DFT results

Formula; Symmetry; Case; Method; Remark; Result
Si(100)-2×1:H, with a single H on every dimer atom; -; "reaction SiMe3(NMe2) → SiMe3* + NMe2* (opening one of the surface's Si-Si bonds; SiMe3(NMe2) = (dimethylamino)trimethylsilane), 1.18 nm² cell"; rev-vdW-DF2//r2SCAN+rVV10; r2SCAN+rVV10 missed its lab check on barriers; "transition-state energy relative to the adsorbed state 1.93 eV; TS energy relative to separated reactants 1.48 eV"
Au on free-standing 1L h-BN with a single-ring hexavacancy; -; -; r2SCAN+rVV10; this method missed its lab check; "binding energy at the most stable site, relative to the free atom (positive = bound) 4.13 eV; adsorption energy at the most stable site relative to bulk Au, negative if more stable than the bulk -0.31 eV; most favourable site energy, adatom on the perfect sheet taken as zero -3.59 eV"
cubic Mo; Im-3m, No. 229; substitutional-interstitial Al-N pair (Al on the Mo site), 108-site supercell, 1.83 Å apart, sharing 4 host neighbours, N beside 5 Mo; DFT-r2SCAN; -; "change in relaxation volume upon pair formation -2.4 Å3; greatest distance moved by a host atom 0.27 Å; Al Bader charge 1.63 e; d_min(Al-Mo) 2.61 Å; Al off-site displacement 0.36 Å; N Bader charge -1.75 e"
ion-pair production in the gas phase (e + SiCl3(SH) → SiCl2(SH)⁺ + Cl⁻ + e); -; -; CCSD(T)//ωB97X-D3(BJ); not checked against measurements; thermochemical threshold at 0 K 8.48 eV
low quartz (O2Si); -; hydrogen–nitrogen defect pair (H(i)–N(O)), charge +1, spin 1/2, about C1 symmetry, nucleus: O with 2 Si at 1.59 to 1.63 Å, 2.62 Å from the atom with the most spin; r2SCAN on HSE06 geometries; in a test radical the isotropic part was over 25% off the all-electron value; "isotropic hyperfine interaction with the oxygen-17 nucleus -7.58 MHz; ¹⁷O dipolar hyperfine coupling T (A∥ = a_iso + 2T) -5.40 MHz"
clean cobalt (0001) surface; -; "reaction Ru(EtCp)2 → C14H17Ru* + H* (by C-H scission; Ru(EtCp)2 = bis(ethylcyclopentadienyl)ruthenium) at a full inhibitor layer of ethanol (bound by EtOH → C2H5O* + ½ H2; 5.4 per nm²), 1.47 nm² cell, gas at 10 Pa"; transition-state theory on r2SCAN+rVV10; "not checked against measurements; a product has no bond to the surface, and might desorb; an unconfirmed saddle; the inhibitors move aside, over an unknown barrier; with estimated vibrations"; lg(k_rev/s⁻¹), T = 250 °C 8.4
an adlayer of CH3CH(CH3)O on Al-terminated γ-TiAl(110); -; 1.37 nm² cell; rev-vdW-DF2; not checked against measurements; "adlayer energy of formation normalized per adsorbate, 0.7 adsorbates per nm², reference gases CH4, H2O and H2 0.62 eV; adlayer energy of formation normalized per adsorbate, 1.5 adsorbates per nm², reference gases CH4, H2O and H2 0.64 eV; adlayer energy of formation normalized per adsorbate, 2.2 adsorbates per nm², reference gases CH4, H2O and H2 0.65 eV; adlayer energy of formation normalized per adsorbate, 2.9 adsorbates per nm², reference gases CH4, H2O and H2 0.67 eV; adlayer energy of formation normalized per adsorbate, 3.7 adsorbates per nm², reference gases CH4, H2O and H2 0.66 eV; adlayer energy of formation normalized per adsorbate, 4.4 adsorbates per nm², reference gases CH4, H2O and H2 0.66 eV"
RuO2 adsorbed on the Ru (10-15) facet; -; -; r2SCAN+rVV10//rev-vdW-DF2; the same calculation in rev-vdW-DF2 missed its lab check; "E_ads (negative if bound) -7.08 eV; formation energy w.r.t. Ru(s) + H2O(g) + H2(g) -0.58 eV"
gas-phase dissociative ionization e⁻ + ZnEt(NMe2) → ZnEt⁺ + NMe2 + 2 e⁻; -; -; ωB97M-V//ωB97X-D3(BJ); not checked against measurements; thermochemical threshold at 0 K 9.87 eV
ZrO2:Mg (Pca2₁, 3.12% cation-site substitution, 1.56% of O sites vacant for charge balance); -; (111) film at -1% biaxial strain, one quasi-random Zr31MgO63 cell, lowest unconstrained path found for polarization reversal in 32 formula units; r2SCAN+rVV10; not checked against measurements; ferroelectric switching energy barrier 26.3 meV per formula unit
wurtzite ZnO; P63mc; F on O's site next to S on O's site, charge +1, atom: Zn with 2 O at 1.91 Å, 1 F at 2.17 Å and 1 S at 2.22 Å, 2.2 Å from the defect; r2SCAN ΔSCF; such values missed their lab check, which had only other elements; "Zn 2p core-level shift (CLS) referenced to the ideal bulk crystal 1.09 eV; Zn 2p initial-state CLS vs. defect-free bulk 1.37 eV; final-state contribution to the Zn 2p core-level shift relative to the perfect crystal -0.28 eV"
amorphous In-Ga-Zn oxide (In:Ga:Zn = 3:1:1); -; "O atom (bonded to 3 In and 1 Ga; to 3 In without the defect; 3.72 Å from the defect) at an O vacancy (charge +2; the missing O was bonded to 1 In and 2 Ga; nearest metals Ga at 2.0 Å, In at 2.1 Å, Ga at 2.3 Å, Zn at 2.7 Å and In at 3.4 Å)"; LAK on r2SCAN geometries; "such values missed their lab check; a learned potential made the glass"; ¹⁷O quadrupolar coupling constant C_Q 1.47 MHz
a free-standing (100) film of 12 cation layers cut from monoclinic (P21/c) ZrO2; -; bare; r2SCAN+rVV10; not checked against measurements; "mean Bader charge of the cations in cation layer 1, counted inward from the surface and averaged over the two faces 2.58 e; mean Bader charge of the cations in cation layer 2, counted inward from the surface and averaged over the two faces 2.66 e; mean Bader charge of the cations in cation layer 3, counted inward from the surface and averaged over the two faces 2.67 e; mean Bader charge of the cations in cation layer 4, counted inward from the surface and averaged over the two faces 2.67 e; mean Bader charge of the cations in cation layer 5, counted inward from the surface and averaged over the two faces 2.67 e; mean Bader charge of the cations in cation layer 6, counted inward from the surface and averaged over the two faces 2.67 e"
La-substituted m-phase HfO2 (P21/c) with a La cation fraction of 12.5% and a compensating O-vacancy fraction of 3.12%; -; stress-free, one quasi-random Hf28La4O62 cell; DFT-HSE06; not checked against measurements; "shortest cell edge in the pseudocubic setting 5.207 Å; middle pseudocubic lattice parameter 5.232 Å; longest pseudocubic lattice constant 5.361 Å"
the gas-phase dissociation CdF2 → CdF + F; -; -; ωB97M-V//ωB97X-D3(BJ); not checked against measurements; BDE at 0 K 4.49 eV
a-InGaZnO (In:Ga:Zn = 3:1:2); -; "In atom (bonded to 5 O; 3.89 Å from the defect) at an O vacancy (charge 0; the missing O was bonded to 1 In, 2 Ga and 1 Zn; nearest metals In at 1.7 Å, Ga at 2.0 Å, Zn at 2.1 Å, Ga at 2.2 Å and In at 3.7 Å)"; LAK on r2SCAN geometries; "such values missed their lab check, which had only other elements; a learned potential made the glass; it may ionize in a larger cell"; ¹¹⁵In nuclear quadrupole coupling constant (C_Q) 92 MHz
zincblende AsB; -; carbon interstitial defect, with the pure elements as reservoirs; r2SCAN with HSE06 band edges; "a lower state may be missing; not checked against measurements"; "formation energy ΔE_f with the Fermi level at the center of the bandgap 5.59 eV; stable charge state q at midgap E_F 0.00 e"
the Cu adatom on Al/Cu-terminated C2/m CuAl(100); -; ideal cut, lowest-energy termination, cell with β = 125°; RPBE; "the same calculation in r2SCAN missed its lab check on pure metals' adatoms; a lower path may exist; a lower form of the defect may exist; this ideal face wouldn't be stable in equilibrium"; "migration barrier across [0-10] 0.99 eV; Arrhenius activation energy for diffusion (formation + migration) at right angles to [0-10], stoichiometric material at 300 °C 1.67 eV"
amorphous Si3N4 with 4.3 F and 4.3 NH per nm²; -; reaction RuO4 → RuO3* + O* (with further changes of bonds, opening one of the surface's Si-N bonds), 1.16 nm² cell; r2SCAN+rVV10; "an unconfirmed saddle; one patch of a glass that a learned potential made; the slab has a lower form"; "QTAIM charge of the reacting Si atom at the transition state 3.21 e; QTAIM charge of the reacting N atom at the transition state -1.77 e; QTAIM charge of the reacting Ru atom at the transition state 2.36 e; QTAIM charge of the reacting O atom at the transition state -1.05 e"
hydroxylated β-Ga2O3(010), with 5.8 terminal OH and 5.8 bridging OH per nm², after replacing 11.6 OH per nm² by Cl; -; 1.37 nm² cell; r2SCAN+rVV10; a rebuilt layer, which a real surface needn't reach; ΔV_vac relative to the unmodified surface, referenced to the bulk-like potential in the slab interior 1.56 eV
gas-phase reaction Si(CH2SiMe3)Cl3 → SiCl3 + CH2SiMe3; -; -; r2SCAN-D4//PBE0-D3(BJ); -; bond dissociation energy at 298 K (as an enthalpy) 363.2 kJ/mol
clean m-HfO2(-111); -; one impact of a neutral 5 eV F atom, incident along the normal, aimed at a point 0.1 Å from the highest Hf atom, on a line that passes 1.69 Å from O at the top and 0.10 Å from Hf 0.9 Å below the top, slab at 0 K, at the moment of the greatest force on the projectile; r2SCAN+rVV10 on r2SCAN geometries; "not checked against measurements; one trajectory, not a mean"; potential energy U, with U = 0 for the slab at rest and the projectile infinitely far away 3.95 eV
AlN; P63mc, No. 186; ordered alloy with gallium at a site fraction x = 1/6 on the aluminum sublattice, wurtzite structure, neutral Al5GaN6 cell of symmetry P31m, in tension along [0001], other stresses relaxed; DFT-r2SCAN; -; "ε_trans (⊥ load, ⊥ [2-1-10]) at ε_axial = +1% -0.2 %; ε_trans (⊥ load, ⊥ [2-1-10]) at ε_axial = +2.5% -0.4 %; ε_trans (⊥ load, ⊥ [2-1-10]) at ε_axial = +5% -0.8 %; ε_trans (⊥ load, ⊥ [2-1-10]) at ε_axial = +7.5% -1.0 %; ε_trans (⊥ load, ⊥ [2-1-10]) at ε_axial = +10% -1.2 %; ε_trans (⊥ load, ⊥ [2-1-10]) at ε_axial = +12.5% -1.3 %"
sixth transition state in the aqueous cleavage of the Si-N bond of Si(NH2)3-NH2 (a cluster model of silicon nitride) by HF with acetic acid; -; "3 further explicit waters, etchant at 1 mol/L, its parts already together, associative path; at this point: Si-N breaks"; ωB97M-V/SMD//B3LYP-D4; -; "Wiberg bond order between the central Si and the leaving N 0.10; charge of the central Si in Knizia's intrinsic atomic orbital scheme 1.82 e; intrinsic atomic orbital (IAO) charge of the departing nitrogen -0.84 e"